Calculated properties

Q: What does r²SCAN give for a sheet of HfSTe (-1.2% biaxial strain in its plane)?
A: The strain energy Es is 3.781 meV atom⁻¹ and the mean normal membrane stress (tension positive) is -1.005 N/m.

Task: estimate the PET-OMat-S (machine-learned potential) result for trigonal Mg3 S5 Se1 Zn3 (No. 156) (remark: without LO-TO splitting).
Answer: maximum zone-center phonon frequency (no LO-TO splitting) 385 1/cm

Q: What does r2SCAN+rVV10 give for rhombohedral Ge1 O4 Zn3 (No. 160)?
A: The cell parameter a is 3.291 angstrom, the lattice constant c is 30.87 angstrom, the crystal density is 5.726 g cm⁻³, the average nearest-neighbour interatomic distance is 1.966 angstrom, the shortest Ge–X distance (X in the first shell) is 1.932 angstrom and the longest Ge–neighbour distance in the first coordination sphere is 2.004 angstrom.

Q: What does PBE give for trigonal Al2 C4 Ti3 V3 (No. 164)?
A: The formation enthalpy is -0.70 eV per atom.

Q: What does SevenNet-0 (machine-learned potential) give for tetragonal vanadium(IV) oxide (No. 136) (lattice fixed to that of SnO2)?
A: The lowest zone-center optical phonon frequency (negative if imaginary) is -337.2 1/cm.

Q: What does vdW-DF-C09 give for CoNi3Si8 (C2/m) (+2% biaxial strain in the (100) plane, other dimensions held)?
A: The calculated band gap is 0.00 eV.

Task: estimate the PET-OMat-S (machine-learned potential) result for cubic Ga1 In3 P4 (No. 215) (uniaxial strain ∥ [110]: -2.4%) (remark: without LO-TO splitting).
Answer: maximum zone-center phonon frequency (no LO-TO splitting) 325 1/cm

Task: estimate the PBE result for orthorhombic As1 Sb1 Se1 Te2 (No. 44).
Answer: formation enthalpy 0.04 eV per atom

Q: What does MACE-MPA-0 (machine-learned potential) give for monoclinic C1 N1 Ta2 W2 (No. 10) (uniaxial strain ∥ [100]: -0.75%)?
A: The V/N is 12.9 Å^3/atom.

Q: What does PBE give for SnWO5 (Pmc21) (+1.6% biaxial strain in the (100) plane, other dimensions held)?
A: The average nearest-neighbour interatomic distance is 1.886 angstrom, the shortest W–X distance (X in the first shell) is 1.813 angstrom and the longest W–neighbour distance in the first coordination sphere is 1.888 angstrom.

Task: estimate the rSCAN result for anti-ThCr2Si2-type Er2BiO2 (12 GPa).
Answer: calculated band gap 0.00 eV

Task: estimate the LDA result for rhombohedral yttrium monoaluminate (No. 155) (lattice fixed to that of ScAlO3).
Answer: calculated band gap 4.73 eV